According to HSE06, the complex formed by a Cd atom occupying a Ga lattice site and a N vacancy (CdGa–VN) in GaN (charge +1, spin 1/2, about Cs symmetry, nucleus: Ga with 3 N at 1.89 Å, 3.24 Å from the atom with the most spin) (remark: this charge is never the stable one) has a CQ(⁶⁹Ga) of 91.5 MHz, a quadrupolar asymmetry parameter ηQ of 0.03, an integrated spin magnetization in the atom's Voronoi volume of 0.111 electrons, a p-orbital spin population in the atom's PAW sphere of 0.025 electrons and a Nd↑ − Nd↓ in the atom's PAW sphere of 0.007 electrons.